First-principles data

α-quartz silicon(IV) oxide, platinum in an interstitial position, charge +1, spin 1/2, about C2 symmetry, nucleus: O with 2 Si at 1.61 to 1.63 Å, 2.67 Å from the atom with the most spin, mean of 2 alike by HSE06 => ¹⁷O Fermi contact term -21.7 MHz, oxygen-17 anisotropic hyperfine constant b, defined by A∥ = a + 2b -3.07 MHz, CQ(¹⁷O) -5.60 MHz, nuclear quadrupole coupling asymmetry η 0.32, N↑ − N↓ in the atom's Voronoi cell 0.023 electrons, integrated s spin density inside the atomic PAW sphere 0.003 electrons
bilayer of GaSe-type In2SSe (Se-In-In-S from the bottom) on InSe in AbbA BaaB stacking, sites lettered from the bottom, anions in capitals, strained to a common lattice by optB86b-vdW (remark: not checked against measurements) => E_VBM − E_vac (top side) -6.119 eV, conduction-band minimum (CBM) measured from the upper-surface vacuum level -5.021 eV
amorphous HfO2 with 6.7 OH per nm², inhibitor layer of ethanol (bound by EtOH + OH* → C2H5O* + H2O), 1.19 nm² cell by optB88-vdW//r²SCAN+rVV10 (remark: r2SCAN+rVV10 missed its lab check on layers' densities and losses; one patch of a glass that a learned potential made) => coverage at saturation, defined by site exhaustion or by further molecules gaining over 0.7 eV less than the first 5.9 molecules per nm²
bare Mo(110), C atom (bonded to 3 H and C) of intact adsorbed HexSH, coverage 0.89 per nm² by r²SCAN+rVV10 (remark: at best metastable, as a reacted form is lower) => carbon–hydrogen bond length 1.09 Å, C-C bond distance 1.52 Å, height relative to the topmost heavy atom of the surface before adsorption 3.9 Å
Si(111) with a single hydrogen atom chemisorbed on each first-layer silicon atom, etch step (*Si)GeHF2 + HCl(g) → *SiH + GeHClF2(g) (HCl breaking the last Ge-Si back bond), 1.15 nm² cell by r²SCAN+rVV10 (remark: its k-points omit Γ, so the gap may be too wide) => slab HOMO energy vs. vacuum before the reaction step -5.51 eV, lowest unoccupied orbital energy of the initial slab on the absolute vacuum scale -4.08 eV, E_HOMO of the reacted slab (E_vac = 0, any gas product removed) -5.05 eV
single Y adatom on a free-standing pristine GaS monolayer by rev-vdW-DF2 on r²SCAN+rVV10 geometries (remark: the same calculation in r2SCAN+rVV10 missed its lab check; a lower state that displaces an atom of the sheet isn't counted) => E_ads at the most favorable site, referenced to the isolated atom, positive for binding 2.82 eV
the gas-phase dissociative ionization e⁻ + GaHI2 → GaHI⁺ + I + 2 e⁻ by r²SCAN-D4//ωB97X-D3(BJ) (remark: not checked against measurements) => thermochemical threshold at 0 K 10.31 eV
amorphous oxide of In and Ga in the atomic ratio 2:1, In atom (bonded to 4 O at 2.07 to 2.12 Å), defect-free, quenched sample 2 by r2SCAN (remark: such values missed their lab check, which had only other elements; a learned potential made the glass; the sign means little, as η is near 1) => quadrupole coupling constant C_Q of ¹¹⁵In -171 MHz, asymmetry parameter of the nuclear quadrupole interaction 0.95
180° domain wall on the (10-10) plane in wurtzite Al0.583Y0.417N, the zigzag inversion boundary IDB*, one random arrangement of 216 sites by r²SCAN on r²SCAN+rVV10 geometries (remark: not checked against measurements; the walls aren't all flat) => wall energy 91 mJ/m², average domain wall migration barrier per unit area for a one-step advance of a flat wall 250 mJ/m²
Al(CH2CHCH2)* → Al* + CH2CHCH2* on the Al/Ir-terminated IrAl(110) surface by harmonic transition-state theory on rev-vdW-DF2 (remark: this method missed its lab check on barriers) => log10 of the forward rate coefficient in s⁻¹ at 200 °C 5.9, log10 of the forward rate coefficient in s⁻¹ at 300 °C 7.1, log10 of the forward rate coefficient in s⁻¹ at 400 °C 8.0, 300 °C reverse rate constant per site at unit coverages, log10(k/s⁻¹) 5.4
adsorbed CO2 on Ir(211) by detailed balance with unit sticking on r²SCAN+rVV10//rev-vdW-DF2 (remark: the same calculation in rev-vdW-DF2 missed its lab check on binding energies) => desorption rate constant at 200 °C, log10(k/s⁻¹) 7.4, desorption rate constant at 300 °C, log10(k/s⁻¹) 8.8, desorption rate constant at 400 °C, log10(k/s⁻¹) 9.7
low-density non-crystalline InGaZnO4 (mass density 4.75 g/cm³), O atom (of a hydroxyl; neighbours Ga at 1.89 Å (which has 4 O), In at 2.17 Å (5 O); H at 0.977 Å; 0.98 Å from the defect) at interstitial H (charge +1; as a hydroxyl; nearest metals Ga at 2.5 Å, Ga at 2.7 Å, In at 2.8 Å, Ga at 3.3 Å and Ga at 3.9 Å) by HSE06 ΔSCF on r²SCAN geometries (remark: a learned potential made the glass; includes a lasting rearrangement of the glass; without the cell's charged background, about 0.2 eV higher per unit of positive charge) => core-electron binding energy shift ΔCEBE of O 1s from the O mean in the defect-free film 1.46 eV